Simulation summary

amorphous Al2O3 with 7.2 OH per nm², reaction O-[C3H9Si]* + GaMe3 → O-GaMe2* + [C3H9Si]Me (GaMe3 = trimethylgallium) at a full inhibitor layer of (dimethylamino)trimethylsilane (bound by SiMe3(NMe2) + H* → SiC3H9* + C2H7N; 2.7 per nm²), less one molecule per cell,, 1.11 nm² cell, gas at 10 Pa; transition-state theory on rev-vdW-DF2//r²SCAN+rVV10 (remark: not checked against measurements; an unconfirmed saddle; one patch of a glass that a learned potential made; the slab has a lower form; with estimated vibrations); common logarithm of the net per-site reaction rate in s⁻¹ at 150 °C, competition from other reactions ignored: -16.6; common logarithm of the net per-site reaction rate in s⁻¹ at 250 °C, competition from other reactions ignored: -13.9; common logarithm of the net per-site reaction rate in s⁻¹ at 350 °C, competition from other reactions ignored: -12.1
F-43m GaAs containing 3.4×10²⁰ cm⁻³ of Se_As defects (1.56% of As sites), periodic dopants in the neutral charge state, lattice vectors of the r2SCAN-relaxed undoped host, spin-orbit effects omitted; r2SCAN (remark: not checked against measurements); energy of the L-point electron valley measured from the conduction-band edge, without doping: 0.410 eV; Δ(E$_{L}$ − E$_{c}$) of the L conduction valley on doping: 0.021 eV
aqueous conversion of [NbO(NO3)(OH)2(H2O)2] (distorted octahedral, singlet, ligand bound by 1 O) to [NbO(NO3)(OH)2(H2O)] (octahedral, singlet, ligand bound by 2 O), balanced by liquid water; ligand, in any protonation state: nitrate; ωB97M-V/SMD//B3LYP-D4 with no outer waters (remark: not checked against measurements); standard Gibbs free energy change at 25 °C: -0.3 kJ mol⁻¹
amorphous indium gallium zinc oxide with an atomic ratio of In:Ga:Zn = 2:1:3, O atom (neighbours Zn at 2.01 Å (which has 4 O), In at 2.19 Å (6 O), In at 2.21 Å (6 O), In at 2.23 Å (6 O)), pristine, quenched model 1; LAK ΔSCF on r²SCAN geometries (remark: not checked against measurements; a learned potential made the glass); O 1s BE shift vs. mean O BE of the defect-free film: -0.13 eV